MnFeB₂ (P2₁/m) by r²SCAN => cell volume per atom 8 Å^3/atom
Ti₃Ge (I4̄), double counting: fixed, bands: r2scan, kelvin: 600 by r2SCAN+DMFT at 600 K with a fixed double counting => spectral weight on magnetic ions normalised to the total at the poorer edge of the DMFT energy gap, assigned 0 if there is no gap or a broad band sets it 0.00 %